Computed values

r2SCAN+rVV10 gives CaTl2GeSe4 (space group I-42m) an atomic volume of 27.8 Å³/atom.